Computed values

| Compound | Symmetry | Functional | Result |
|---|---|---|---|
| Gd₃CuSnS₇ | P6₃ | r²SCAN | field gradient Vzz (Gd) -10.5 ×10²¹ V/m²; field gradient's asymmetry (Gd) 0.36; quadrupole coupling size (Gd) 322 MHz; highest NQR line (Gd) 164 MHz; field gradient Vzz (Cu) 9.23 ×10²¹ V/m²; field gradient's asymmetry (Cu) 0.00 |
| RbSrBrCl₂ | P4/mbm | r2SCAN+rVV10 | field gradient Vzz (Rb) 3.00 ×10²¹ V/m²; field gradient's asymmetry (Rb) 0.90; quadrupole coupling size (Rb) 9.67 MHz; highest NQR line (Rb) 5.45 MHz; field gradient Vzz (Sr) 3.04 ×10²¹ V/m²; field gradient's asymmetry (Sr) 0.00 |
| Rb₂BaP₄O₁₂ | I-4 | r²SCAN | field gradient Vzz (Rb) -4.01 ×10²¹ V/m²; field gradient's asymmetry (Rb) 0.28; quadrupole coupling size (Rb) 13.0 MHz; highest NQR line (Rb) 6.56 MHz; field gradient Vzz (Ba) -3.97 ×10²¹ V/m²; field gradient's asymmetry (Ba) 0.00 |
| Pb₄P₆N₁₂S | I-43m | r²SCAN | field gradient Vzz (Pb) -15.2 ×10²¹ V/m²; field gradient's asymmetry (Pb) 0.00; field gradient Vzz (P) -1.22 ×10²¹ V/m²; field gradient's asymmetry (P) 0.00; field gradient Vzz (N) 6.09 ×10²¹ V/m²; field gradient's asymmetry (N) 0.17 |
| SrPdBr₅ | C2/c | r2SCAN+rVV10 | field gradient Vzz (Sr) 6.39 ×10²¹ V/m²; field gradient's asymmetry (Sr) 0.35; quadrupole coupling size (Sr) 47.1 MHz; highest NQR line (Sr) 7.78 MHz |
| CaPtNpO₆ | P-31c | r²SCAN | field gradient Vzz (Ca) -1.62 ×10²¹ V/m²; field gradient's asymmetry (Ca) 0.00; quadrupole coupling size (Ca) 1.60 MHz; highest NQR line (Ca) 0.342 MHz; field gradient Vzz (O) 10.9 ×10²¹ V/m²; field gradient's asymmetry (O) 0.46 |
| La₆SiAs₂Te₃ | C2/m | r2SCAN+rVV10 | field gradient Vzz (Si) 0.38 ×10²¹ V/m²; field gradient's asymmetry (Si) 0.20; field gradient Vzz (As) 1.07 ×10²¹ V/m²; field gradient's asymmetry (As) 0.38; quadrupole coupling size (As) 8.07 MHz; highest NQR line (As) 4.13 MHz |
| CoAsO₄ | Imma | r2SCAN+U | field gradient Vzz (Co) 2.31 ×10²¹ V/m²; field gradient's asymmetry (Co) 0.07; quadrupole coupling size (Co) 23.5 MHz; highest NQR line (Co) 5.03 MHz; field gradient Vzz (As) -10.7 ×10²¹ V/m²; field gradient's asymmetry (As) 0.44 |
| Hf4MnIn3 | P4/mmm | r²SCAN | field gradient Vzz (Mn) -3.53 ×10²¹ V/m²; field gradient's asymmetry (Mn) 0.00; quadrupole coupling size (Mn) 28.2 MHz; highest NQR line (Mn) 8.45 MHz |
| YAu2Ga2 | P4/nmm | r²SCAN | field gradient Vzz (Y) 3.15 ×10²¹ V/m²; field gradient's asymmetry (Y) 0.00 |
| BaSrCuGa | R3m | r2SCAN+rVV10 | field gradient Vzz (Ga) 3.09 ×10²¹ V/m²; field gradient's asymmetry (Ga) 0.00; quadrupole coupling size (Ga) 12.8 MHz; highest NQR line (Ga) 6.39 MHz |
| C₉H₁₂F₉OP | R3c | r2SCAN+rVV10 | field gradient Vzz (P) -0.50 ×10²¹ V/m²; field gradient's asymmetry (P) 0.00; field gradient Vzz (O) 7.83 ×10²¹ V/m²; field gradient's asymmetry (O) 0.00; quadrupole coupling size (O) 4.85 MHz; highest NQR line (O) 1.45 MHz |